Calculations on the (01-15) surface of Ni2Ga3Sb [R3m] (no spin) with r2SCAN yield a specific surface energy of 0.97 J m-2.

With the study of a defect (r²SCAN+rVV10, against HSE06's band edges), we obtain for interstitial H in Tl2Pd3Se4 [Fmmm] a defect formation enthalpy at mid-gap E_F under the growth conditions most favourable to the defect of 1.23 eV.

Calculations on V2W9Sn [I4/mmm] with r2SCAN yield a crystallographic density D_x of 16.02 g/cm3, an E_compound − E_competing phases of 37 meV per atom, an energy of cohesion of 7.06 eV per atom and a DOS at E_F of 0.44 per eV per atom.

With r2SCAN, we obtain for Y2RuAl [Fm-3m] a bulk modulus B_0 of 93 GPa.

With r2SCAN, we obtain for Ti4O4N [I4/m] a crystallographic density D_x of 4.92 g/cm3, an E_compound − E_competing phases of 50 meV per atom, an energy of cohesion of 6.64 eV per atom and a DOS at E_F of 0.25 per eV per atom.

With r²SCAN+rVV10, we obtain for CsAgHfTe3 [P21/m] a bulk modulus B_0 of 26 GPa.

Calculations on scandium aluminate (ScAlO3) [R-3] with r2SCAN yield a r2SCAN high-frequency relative permittivity of 3.84.

With vdW-DF-cx, we obtain for Bi2SeS3 [Cmc21] a formation energy of -0.32 eV per atom.

Calculations on the TaNb2O6(110) surface [P42/mnm] with r2SCAN yield a specific surface energy of 1.15 J m-2.

With r2SCAN, we obtain for Hf2BC [Cmcm] a calculated energy gap of 0.00 eV.

Calculations on CaInP12ON21 [P21/m] with r²SCAN+rVV10 yield a calculated energy gap of 2.40 eV.

Calculations on TlCu3O2 [P-3m1] with r²SCAN+rVV10 yield a formation energy of -0.51 eV per atom.

With r²SCAN+rVV10, we obtain for AuIn31P31I [R3m] a bulk modulus B_0 of 69 GPa.

With r2SCAN, we obtain for Sc2B3C [P6/mmm] a mean specific surface energy of the Wulff polyhedron of 2.45 J m-2, a flatness of the Wulff construction of 1, an elongation of the equilibrium crystal shape of 1.05, a particle sphericity from the Wulff construction of 0.93 and an energy of formation for a particle 5 nanometres in size of -0.639 eV per atom.

With r²SCAN+U, we obtain for the Ni9Co2O12(111) surface [C2/m] a specific surface energy of 1.81 J m-2.

With RPBE, we obtain for the Ta4N5(310) surface [I4/m] (slab: large) a hydrogen adsorption energy calculated with the RPBE functional of 0.02 eV.

With r2SCAN, we obtain for Ba3Be2ZnSi3 [P-62m] a magnetic moment per atom of 0.00 Bohr magnetons per atom.

Calculations on the Sm5NiBi2(110) surface [I4/mcm] with r2SCAN yield a specific surface energy of 0.82 J m-2.

Calculations on Ni5Sb4O15 [P-3] with r2SCAN yield a crystallographic density D_x of 6.68 g/cm3, an E_compound − E_competing phases of 55 meV per atom, an energy of cohesion of 4.55 eV per atom and a DOS at E_F of 0.05 per eV per atom.

Calculations on Ca5Ag12CdTe12 [P-31m] with r²SCAN with spin-orbit coupling yield an electronic band gap E_g at the r²SCAN+SOC level of 0.31 eV.

Calculations on the LiInSiO4 olivine(121) surface with r2SCAN yield a specific surface energy of 1.27 J m-2.

With r2SCAN, we obtain for the ErAl3Ge3(0001) surface [R-3] a specific surface energy of 0.93 J m-2.

With r2SCAN, we obtain for the Tb8CrTe13Cl(001) surface [Cmc21] (remark: on the Te side of (001), N next to Tb, H to Tb and Te) a DFT-r2SCAN reaction barrier for NH3 dissociation from the adsorbed molecular precursor of 1.58 eV, a dissociative adsorption barrier of gas-phase NH3 (r2SCAN) of 0.48 eV, an adsorption energy ΔE_ads of NH3 dissociated into neighboring fragments, calculated with r2SCAN of 0.00 eV and a r2SCAN saddle-point energy for NH3 dissociation of 0.48 eV.

With r2SCAN, we obtain for the CaAl3(01-12) surface [R-3m] a work function Φ of 3.43 eV.

As measured, HfGeTe (P4/nmm) has a density of 9.88 g/cm³ (tetragonal, X-ray density). With r2SCAN, we obtain for HfGeTe [P4/nmm] a crystallographic density D_x of 8.83 g/cm3, an E_compound − E_competing phases of -23 meV per atom, an energy of cohesion of 4.93 eV per atom and a DOS at E_F of 0.20 per eV per atom.

Calculations on FeCo4Al [C2/m] with r2SCAN yield a crystallographic density D_x of 7.74 g/cm3, an E_compound − E_competing phases of 57 meV per atom, an energy of cohesion of 4.72 eV per atom and a DOS at E_F of 0.73 per eV per atom.

With r²SCAN+rVV10, we obtain for KPtCu [Imma] a crystallographic density D_x of 9.00 g/cm3, an energy of cohesion of 3.76 eV per atom and a DOS at E_F of 0.19 per eV per atom.

With HSE06, we obtain for langasite-type STGS a magnetic moment per atom of 0.00 Bohr magnetons per atom.

Calculations on a neutral nickel vacancy in Ti6NiPd [P4mm] with r2SCAN yield a ΔM_tot per vacancy of 0.44 μB.

With r²SCAN+rVV10, we obtain for Ca4Bi4UO13 [P4/m] a crystallographic density D_x of 5.53 g/cm3, an E_compound − E_competing phases of 174 meV per atom and an energy of cohesion of 5.14 eV per atom.

With r2SCAN, we obtain for CuVS3 [C2221] a calculated energy gap of 0.54 eV.

With r²SCAN+U, we obtain for BiFeO4 [I41md] a maximum local moment m_max of 3.99 μB, a spontaneous magnetization of 0.00 T and an energy by which FM order is favored over the best competing order of -104 meV per magnetic atom.